Simulation summary

Q: What does DD-PBE0 on HSE06 geometries give for a nearest-neighbor Hf_In–Fᵢ pair in bixbyite indium(III) oxide (space group Ia3̄) (charge +1, spin 1/2, on the In site with 6 O at a mean 2.19 Å, about C1 symmetry, nucleus: In with 6 O at 2.11 to 2.24 Å, 4.61 Å from the atom with the most spin) (remark: a lower, rearranged state exists)?
A: The quadrupolar coupling constant C_Q of ¹¹⁵In is 110 MHz and the Voronoi atomic spin population ρ is 0.000 electrons.